DFT results

unsaturated bond on a Si atom bonded to three N atoms, close to the interface of Si3N4 on the polar faces of GaN, 5.1 Å into the amorphous Si3N4 from interface 2, the N face, (000-1), of GaN against Si3N4, total charge 0, reaction: among the atoms of Si-H + NH3, a step that breaks Si-H, Si-H and N-H and forms Si-H, Si-H and H-N
functional: r²SCAN+rVV10
remark: one path at one site in one model; not checked against measurements
energy of the initial state relative to the neutral passivated site alone and NH3 in the gas: 0.24 eV
energy of the final state relative to the neutral passivated site alone and NH3 in the gas: 0.24 eV

threefold-coordinated Si with back bonds to one Ge, one O and one Si near the interface of HfO2/SiO2 on Si-strained Si0.75Ge0.25(001), 0.6 Å into the Si0.75Ge0.25 from interface 1, the upper (001) face of Si0.75Ge0.25 against SiO2, total charge 0, reaction: Si-H + NH3 → Si-NH2 + H2
functional: HISS
remark: one path at one site in one model; the molecule starts bonded to another atom; an end point may not be fully relaxed; not checked against measurements
energy of the initial state relative to the neutral passivated site alone and NH3 in the gas: -1.82 eV